With PBEsol at r2SCAN's lattice, we obtain for the $\mathrm{Zr_{La}}$–$\mathrm{N_{O}}$ complex in hexagonal lanthana (P$\bar{3}$m1) (0 charge state, O site with coordination number 4, point group C3v) a bond length N-Zr (at the defect) of 1.964 Å.